First-principles data

At the PBEsol level, the band of the O-H stretch of OH bonded to Si (the higher in wavenumber of 2 such; one mode per cell) at the reacting site after the step Zn-O-H* + HfCl4 → Zn-O-HfCl3* + HCl (earlier: ZnMe2 binds at O-H and loses Me as CH4, then H2O replaces the grafted group's Me with OH, releasing CH4) on α-cristobalite SiO2(101) with 4.9 single silanols per nm² (1.6 nm² cell) (remark: not checked against measurements; the product may have lower forms; rough, from few k-points) shows an IR intensity per cell summed over both in-plane directions of 5.2 km/mol. According to PBEsol, the band of the N-H stretch of NH bonded to two Si (one mode per cell) at the reacting site before the step N-H* + SiMe3(NMe2) → N-SiMe3* + HNMe2 on amorphous Si3N4 at surface coverages of 4.3 nm⁻² for NH2 and 4.3 nm⁻² for NH (computational cell 1.2 nm² in area) (remark: not checked against measurements; one small patch, and a learned potential made the glass) has an IR intensity per cell with the field normal to the surface of 1.5 km/mol.